Calculated properties

DFT-PBEsol run on PtPdSi2 (Pmc21), +3.6% biaxial strain in the (010) plane finished: volume = 15.2 Å3/atom
DFT-PBEsol run on TaNbP2 (P-6m2), at 3 GPa finished: volume = 15.5 Å3/atom
SevenNet-l3i5 (machine-learned potential) run on Mn1 Ni1 V2 (P4/mmm, No. 123) finished: volume = 12.4 Å3/atom
DFT-PBEsol run on Cu2 O4 Si1 (I4₁/amd, No. 141), uniaxial strain ∥ [001]: -0.75% finished: volume = 10.5 Å3/atom
DFT-PBE run on Bi1 O2 Y2 (I4/mmm, No. 139), (001) in-plane biaxial strain of +1.5% finished: volume = 20.9 Å3/atom
PBE+D3(BJ) run on NbWSe4 (C2/m) finished: volume = 20.4 Å3/atom
DFT-PBE run on CrMoC2 (R-3m) finished: volume = 9.6 Å3/atom
DFT-PBEsol run on Hf1 N2 Ta1 (P-3m1, No. 164) finished: volume = 11.2 Å3/atom